Computed values

[r2SCAN+rVV10] clean strained-Ge (001) surface (2×1, −3.0% in-plane strain), reaction Si2H6(g) → SiH3* + SiH3* (dissociative adsorption; the two halves go to the two atoms of one dimer) at whichever two nearby dimer atoms give the lowest path (bare Ge and bare Ge), surface supercell of 2.41 nm²: final-state Si–Ge bond length (shorter of the two bonds formed) = 2.37 Å, Si–Ge bond distance in the final state (FS) for the longer of the two new bonds = 2.38 Å